DFT results

Crystal  Space group  System  Method  Remark  Result
TiMo2Cu  P4mm, no. 99  -  DFT (r2SCAN)  -  theoretical bandgap energy 0.0 eV
Sr2HfTiO6  P4mm  -  MACE-MPA-0 (machine-learned potential)  -  wavenumber of the lowest-lying optical phonon at the Brillouin zone centre (negative if imaginary) -196.4 cm-1
Fe4CoPd3  P4/mmm  -  DFT (r2SCAN)  -  average DOS within approximately ±0.2 eV of the Fermi level 0.568 states/eV per atom; near-EF spin polarization -58.05 %; largest on-site spin moment 3.295 μ_B
AuZn2  Immm, no. 71  lattice parameters set to AuAg2 values  PBEsol+D3+SOC  -  average DOS within approximately ±0.2 eV of the Fermi level 0.270 states/eV per atom
InB2P3  P6_3/m, no. 176  -  rVV10  -  bulk modulus B0 58 GPa
MgCd5Se2Te4  P3m1  -  GAM  -  atomic volume 36 Å³ per atom
SrAl2P2  P6_3/mmc, no. 194  -  TM  -  photon energy at which the absorption coefficient reaches 10 μm⁻¹ 1.805 eV; reflectance R at λ = 589 nm 35.50 %; n(589 nm) 3.849; extinction coefficient at 589 nm 0.596; n(193 nm) 1.101; extinction coefficient at 193 nm 2.290
MnCo5Ga6  Cmmm, no. 65  -  DFT (r2SCAN)  -  average DOS within approximately ±0.4 eV of the Fermi level 0.453 states/eV per atom; near-EF spin polarization 3.44 %; largest on-site spin moment 3.412 μ_B
UPdAu4  F-43m, no. 216  -  DFT (PBEsol)  -  atomic volume 18 Å³ per atom
TiTaNiAl5  P2  -  PET-OMat-S (machine-learned potential)  -  atomic volume 15 Å³ per atom
ZrNi3Ge2  P6_3/mmc, no. 194  -  PET-OMat-S (machine-learned potential)  without LO-TO splitting  highest optical phonon frequency at Γ 299 cm-1
Mn3B4  Immm  -  PBEsol+DMFT  -  largest local d moment surviving at long times in the paramagnet 1.198 μ_B; largest unscreened (instantaneous) d-shell local moment 2.182 μ_B; mass enhancement m*/m 2.989